Calculated properties

We ran r²SCAN on a Ga atom (bonded to 4 O; 3.87 Å from the defect) at interstitial H (charge -1; as a hydroxyl; nearest metals Zn at 2.3 Å, Ga at 2.3 Å, In at 2.5 Å, Ga at 2.8 Å and In at 2.8 Å) in a-InGaZnO4 model prepared by cooling at 3 K/ps (remark: such values missed their lab check; a learned potential made the glass; it may ionize in a larger cell; metals trap two of the electrons, and in HSE06 such forms are almost never as stable as charge +1; the sign means little, as η is near 1) and found that its nuclear quadrupole coupling constant C_Q of ⁷¹Ga is 9.2 MHz and its EFG asymmetry parameter η is 0.92.
We ran r2SCAN ΔSCF on HSE06 geometries on an O atom (bonded to 1 H at 0.96 Å and 1 Ge at 1.74 Å with an angle of 116°; 4.9 Å into the amorphous GeO2 from the interface) in a stack of Ge(001)–GeO2 interface (remark: atoms' shifts narrowly missed their lab check; one small model of the interface) and found that its O 1s binding energy shift relative to the average inside the amorphous GeO2 is 0.54 eV.
We ran r2SCAN+rVV10 on the reaction N-H* + MoF6 → N-MoF5* + HF at a full inhibitor layer of acetic acid (bound by AcOH + NH2* → C2H3O2* + NH3; 4.3 per nm²), less one molecule per cell, on amorphous Si3N4 with 4.3 NH2 and 4.3 NH per nm² (1.16 nm² cell) (remark: one patch of a glass that a learned potential made; the slab has a lower form) and found that its reacting Mo–N bond distance at the saddle point is 2.02 angstrom, its d_short(N-H) of the reacting pairs at the TS is 1.32 angstrom, its reacting N-H distance at the transition state (longer of two) is 2.62 angstrom, its reacting Mo–F bond distance at the saddle point is 2.26 angstrom and its reacting H–F bond distance at the saddle point is 1.11 angstrom.
We ran HSE06 on r2SCAN+rVV10 geometries on TiO2:Mg (rutile, 1 Mg_Ti + 1 V_O in 8 f.u.) (most stable structure found, monoclinic Cm, (110) film epitaxially constrained to IrO2) (remark: not checked against measurements; for one orientation of the dopants) and found that its calculated band gap Eg is 3.82 eV.
When an O atom (bonded to 3 In; 3.41 Å from the defect) at interstitial H (charge -1; as a hydroxyl; nearest metals In at 2.5 Å, In at 2.7 Å, In at 2.7 Å, In at 2.7 Å and In at 2.8 Å) in amorphous indium gallium oxide with an atomic In:Ga ratio of 3:1 is calculated with LAK on r2SCAN geometries (remark: such values missed their lab check; a learned potential made the glass; it may ionize in a larger cell; metals trap two of the electrons, and in HSE06 such forms are almost never as stable as charge +1), the C_Q (e²qQ/h) of ¹⁷O is 6.10 MHz.
When one Ir atom on a free-standing graphene monolayer with a divacancy and 4 substitutional O at its rim is calculated with RPBE on r2SCAN+rVV10 geometries (remark: the same calculation in r2SCAN+rVV10 missed its lab check; a lower state that displaces an atom of the sheet isn't counted), the E_ads at the most favorable site, referenced to the isolated atom, positive for binding is 1.95 eV and the energy of the lowest-energy site referenced to the adatom on the pristine sheet is -1.30 eV.
When a freestanding (001)-oriented monoclinic ZrO2 (P21/c) thin film with a thickness of 6 cation layers (ε∥ = -1.5% (biaxial), no surface passivation) is calculated with r2SCAN+rVV10 (remark: not checked against measurements), the mean interplanar spacing of cation planes 1 and 2 over both film surfaces, indexed from each surface inwards is 2.689 angstrom, the mean interplanar spacing of cation planes 2 and 3 over both film surfaces, indexed from each surface inwards is 2.683 angstrom and the mean interplanar spacing of cation planes 3 and 4 over both film surfaces, indexed from each surface inwards is 2.678 angstrom.
When Si-doped tetragonal ZrO2 (P42/nmc) with 6.25% of the cation sites substituted (Zr30Si2O64 SQS supercell, one configuration, matched to the polar phase's (111) plane at -2% biaxial strain, own lowest-energy orientation) is calculated with HSE06 on r2SCAN+rVV10 geometries (remark: not checked against measurements), the calculated band gap Eg (counting any defect levels) is 5.71 eV.
We ran r²SCAN on a free-standing [2-1-10] nanowire (d = 0.48 nm) of NbSi2 in #180 (6 atoms per unit cell, composition Nb2Si4) (remark: not checked against measurements; partly reconstructed from the ideal cut) and found that its E − E_bulk per atom at 0 K is 1.410 eV atom⁻¹ and its energy relative to bulk, normalised to the nominal surface area (T = 0 K) is 1.86 J m-2.
We ran r2SCAN on r2SCAN+rVV10 geometries on an O atom (bonded to C, and to 2 Ir of the surface) of intact adsorbed HCHO on clean Ir(111) (0.98 nm⁻² coverage) (remark: at best metastable, as a reacted form is lower) and found that its Bader effective charge of oxygen in the ground state is -0.94 e, its Bader charge of O with the core hole (hole charge included) is -0.68 e and its adsorbate's uptake of Bader electrons in response to core ionisation (overstates the charge transfer) is 0.77.
We ran HSE06 (partly with r2SCAN force constants) + T-matrix and Boltzmann transport on C at the O position in baddeleyite-type HfO2 (O_3c site, defect charge -2, scattering by carriers omitted, directional average) (remark: the same calculation in r2SCAN missed its lab check on dopants that give free carriers; the defect's scattering is probably a little low; the host's anharmonic force constants fit less well than usual) and found that its n_defect for a 10% reduction in κL at 300 K is 5.2e+19 cm^-3 and its n_defect for a 50% reduction in κL at 300 K is 9.4e+20 cm^-3.
When the reaction Ru(tmm)(CO)* → Ru(tmm)* + CO* on Ru(10-15) (tmm: trimethylenemethane) is calculated with optB88-vdW//rev-vdW-DF2 (remark: the same calculation in rev-vdW-DF2 missed its lab check), the activation energy (Ea) relative to the adsorbed reactant state is 0.26 eV.
When an F atom (in a molecule with no bond to the surface; bonded to H; accepting 2 H bonds from O, donating an H bond to O) of intact adsorbed HF on silanol-terminated SiO2 (α-cristobalite, (101) face) with 4.9 single ≡Si–OH sites per nm² (0.61 nm⁻² coverage) is calculated with PBEsol ΔSCF on r2SCAN+rVV10 geometries (remark: not checked against measurements), the F 1s core-level shift with respect to H-bound F in gaseous HF is -1.86 eV.
When Rh at the Zn position in ZnO is calculated with r2SCAN with HSE06 band edges (remark: a charge may not be stable), the most positive stable charge is 3 e.
When 1/6[11-2](111) slip in Ge in #227 (glide set, free-electron concentration of 10×10²⁰ cm⁻³) is calculated with LDA on r2SCAN geometries (remark: not checked against measurements), the γus (normal relaxation only) is 1591 mJ/m² and the GSFE at full slip (normal relaxation only) is 58.8 mJ/m².
When Pd at the Ga position in GaAs (at the chemical-potential limit giving the lowest formation energy, Δμ(Pd) = -0.62 eV, Δμ(Ga) = -0.7 eV (elemental references)) is calculated with r2SCAN with HSE06 band edges (remark: the defect may not keep this charge in a larger cell; not checked against measurements), the formation energy at the VBM for charge state -3 is 5.43 eV.
We ran scalar-relativistic r2SCAN on the Sr–Os pair (neutral atoms, isolated) (lowest-lying state found, taken as positive with the positive pole at Os) and found that its dipole moment with the atoms 0.8 Å apart is 0.26 D, its dipole moment with the atoms 0.9 Å apart is -0.39 D, its dipole moment with the atoms 1 Å apart is -0.08 D, its dipole moment with the atoms 1.1 Å apart is 0.22 D, its dipole moment with the atoms 1.2 Å apart is 0.21 D and its dipole moment with the atoms 1.3 Å apart is -0.07 D.
When the reaction Mo(NMe2)4 → C8H23MoN4* + H* (by C-H scission; Mo(NMe2)4 = tetrakis(dimethylamido)molybdenum) at a full inhibitor layer of bis(dimethylamino)dimethylsilane (bound by SiMe2(NMe2)2 → SiC6H17N2* + ½ H2; 2.0 per nm²) on clean Mo(110) (1.54 nm² surface unit cell) is calculated with r2SCAN+rVV10 (remark: the inhibitors move aside, over an unknown barrier), the reacting C–H bond distance at the saddle point is 1.82 angstrom, the reacting H–Mo bond distance at the saddle point is 1.95 angstrom and the reacting C–Mo bond distance at the saddle point is 3.44 angstrom.
When an N dangling bond (backed by two Si) near the interface of Si3N4 on Si(001) (3.1 Å into the amorphous Si3N4 from interface 1, total charge 0, reaction: N• + H2 → N-H + H) is calculated with LC-ωPBE (remark: one path at one site in one model; the products have a lower arrangement; not checked against measurements), the energy of the reaction-path end point relative to the neutral dangling bond and H2 at infinite separation is -0.18 eV.
We ran ωB97X-D3(BJ) on the metathesis reaction TaF5 + Al(CH3)2Cl → TaClF4 + Al(CH3)2F in the gas phase and found that its reacting Ta-F bond length in reactant 1 is 1.85 angstrom, its Mayer bond order (MBO) of the reactive Ta–F bond in the first reactant is 1.07, its Hirshfeld charge of Ta in the first reactant is 1.04 e, its r(Al-Cl) for the reacting bond of reactant 2 is 2.11 angstrom, its MBO of the reacting Al–Cl bond in reactant 2 is 1.14 and its Hirshfeld charge of the aluminum atom in the second reactant is 0.58 e.
We ran r2SCAN+rVV10 on Ca-doped monoclinic ZrO2 (P21/c) with Ca on 3.12% of cation sites and charge-compensating vacancies on 1.56% of O sites (Zr31CaO63 SQS supercell, one configuration, matched to the polar phase's (001) plane at -2% biaxial strain, own lowest-energy orientation) (remark: not checked against measurements) and found that its energy relative to the polar o-phase (Pca2_1) film is -17.9 meV per formula unit.
When aniline adsorbed on amorphous Al2O3 with 7.2 OH per nm² (0.90 intact molecules per nm²) is calculated with rev-vdW-DF2//r2SCAN+rVV10 (remark: not checked against measurements; one small patch, and a learned potential made the glass; the surface is metastable, as it has a lower form), the binding energy to the surface (negative if bound) is -1.32 eV.
We ran r2SCAN+rVV10 on an F atom (bonded to Al of the surface) of reacted CF2 (split into CF (on Ru) and F (on Al)) on clean RuAl(110) (1.00 nm⁻² coverage) (remark: other products may be lower) and found that its d(F–Al_surf) is 1.76 angstrom and its height z (z = 0 at the top heavy atom of the adsorbate-free surface) is 1.5 angstrom.
When a 3-layer stack of InSe in AbbA BccB AbbA stacking (stacking notation starts at the bottom, capitals mark anions) is calculated with rev-vdW-DF2 (remark: not checked against measurements), the interlayer spacing between layers 1 and 2 from the bottom (nearest atomic planes) is 3.007 angstrom and the interlayer spacing between layers 2 and 3 from the bottom (nearest atomic planes) is 3.007 angstrom.
When a Cl atom (in CH3Cl2Si; bonded to Si; one of 2 alike) of reacted SiMeCl3 (split into CH3Cl2Si (on Ni) and Cl (on Al and Ni)) on bare NiAl(110) (coverage 1.08 per nm²) is calculated with RPBE ΔSCF on r2SCAN+rVV10 geometries (remark: its lab check passed, but had no case like this; other products may be lower), the binding energy Eb of the chlorine 2p3/2 level with respect to the Fermi energy after calibration to one experimental line is 199.17 eV.
We ran B3LYP-D4/C-PCM on the third transition state in the aqueous cleavage of the Si-O bond of Si(OSiH3)2(OH)-OSiH3 (a cluster model of SiO2) by HF with H3O⁺ (3 further explicit waters, etchant at 1 mol/L, its parts already together, associative path; at this point: Si-O breaks) and found that its Si(central)–O(leaving) bond length is 2.234 angstrom and its absolute value of the imaginary frequency is 106 cm^-1.
We ran DD-r2SCAN on N at the O position in cubic Sc2O3 (lowest-energy configuration for each charge state) (remark: the supercell may bias an open shell's anisotropy; not checked against measurements) and found that its minimum principal component of the elastic dipole tensor for q = 0 (positive = expansive) is 1.2 eV, its intermediate eigenvalue of the elastic dipole tensor in charge state 0 (positive for lattice expansion) is 2.4 eV and its largest principal value of the elastic dipole tensor in charge state 0 (positive for lattice expansion) is 5.0 eV.
We ran CCSD(T)//ωB97X-D3(BJ) on the insertion channel of the gas-phase SiF2 + SiH3N(CH3)2 reaction leading to CH3N(CH3)SiH2SiHF2 and found that its reaction enthalpy ΔHr (298 K) is -118.1 kJ/mol.
When O migration by the interstitial mechanism in zinc-blende AlAs in F-43m (path: the lowest for long-range travel, charge 0) is calculated with GGA-PBEsol (remark: a rival form or path lies close; not checked against measurements), the lowest eigenvalue of the saddle-point elastic dipole tensor relative to the orientation-averaged ground state (positive for lattice expansion) is -5.6 eV, the second-largest eigenvalue of the migration dipole tensor P_sad − ⟨Pgs⟩, ground state averaged over its orientations, positive sign for dilation is -4.7 eV and the highest principal value of the activation elastic dipole tensor (saddle point minus orientation-averaged ground state, positive for expansion) is -1.9 eV.
We ran LC-ωPBE-D3(BJ)/SMD//B3LYP-D4 with no outer waters on the aqueous conversion of [Mn(C6H5O7)(H2O)4]⁻ (octahedral, sextet, ligand bound by 2 carboxyl O, protonated at alcohol O) to [Mn(C6H5O7)(H2O)2]⁻ (trigonal bipyramidal, sextet, ligand bound by 1 alcohol OH and 2 carboxyl O, protonated at coordinated alcohol O) (balanced by liquid water; ligand, in any protonation state: citrate) (remark: not checked against measurements) and found that its standard Gibbs energy change (ΔG°, 25 °C) is -18.4 kJ/mol.
When the gas-phase oxidative addition Ru(tmm)(CO)2 + CH3OH → RuH(CH3O)(tmm)(CO)2 (tmm: trimethylenemethane) is calculated with r2SCAN-D4//ωB97X-D3(BJ) (remark: the same calculation in ωB97M-V missed its lab check on activation energies), the activation enthalpy at 298 K relative to the separated reactants on the singlet surface is 64.5 kJ/mol.
We ran B2GP-PLYP-D3(BJ)//ωB97X-D3(BJ) on the AlH3-loss channel in gas-phase electron ionization of (AlH3)2 yielding AlH3⁺ and 2 electrons (remark: not checked against measurements) and found that its Eth (thermochemical, 0 K) is 11.76 eV.